First-principles data

Mg2Zn5Se7 (space group R3m) by r2SCAN -> harmonic mean of the directional hole effective masses 0.422 m_0
ordered ScAl$_{0.5}$In$_{0.5}$O$_3$ (space group P2$_1$/c, No. 14) by r2SCAN+D3(BJ) -> calculated band gap 5.08 eV
half-Heusler HfPtGe (space group F-43m) by HSE06 -> calculated band gap 1.50 eV
Al4P2AsSb (space group Pmm2), at 0.5 GPa by r2SCAN (remark: without LO-TO splitting) -> maximum zone-center phonon frequency (no LO-TO splitting) 408 cm^-1
ordered In$_{0.5}$Al$_{0.5}$P$_{0.25}$As$_{0.75}$ (space group Cm, No. 8) by PBEsol (remark: doubtful) -> static dielectric constant ε$_0$ 13.4
ZnPdCa$_2$P$_2$ (space group P$\bar{6}$m2, No. 187) by HSEsol+SOC -> density of states within about 0.2 eV of the Fermi energy 0.328 states/eV per atom
SnPdLuLi (space group F$\bar{4}$3m, No. 216), on the lattice of LiLuNiSn by HISS+SOC -> calculated min. direct gap 1.226 eV
ordered HgS$_{0.2}$Se$_{0.2}$Te$_{0.6}$ (space group R3m, No. 160), +1% uniaxial strain along [0001] by r2SCAN -> calculated band gap 0.00 eV
TlKS (space group P3m1, No. 156) by rSCAN -> calculated min. direct gap 1.954 eV
Ba$_3$STe$_2$ (space group P$\bar{3}$m1, No. 164) by HSE06 -> calculated min. direct gap 2.724 eV
ULi$_3$O$_4$ (space group I4/mmm, No. 139) by PBEsol -> formation energy -2.59 eV/atom
SnAgPd$_2$ (space group Fm$\bar{3}$m, No. 225) by LDA -> volume per atom 16.0 Å³ per atom
TaW3Mo4 (space group Pmmm), +1.5% biaxial strain in the (100) plane by PBEsol -> calculated band gap 0.00 eV
Ta2PdSb3 (space group P-4m2) by SCAN -> density of states within about 0.2 eV of the Fermi energy 0.599 states/eV per atom
beta-tungsten(VI) oxide (space group Pbcn, No. 60), at 6 GPa by PBEsol -> wavenumber of the lowest-lying optical phonon at the Brillouin zone centre (negative if imaginary) -72.02 cm^-1
AuCu$_2$SbSe$_4$ (space group I$\bar{4}$2m, No. 121) by HSE06 -> formation energy -0.19 eV/atom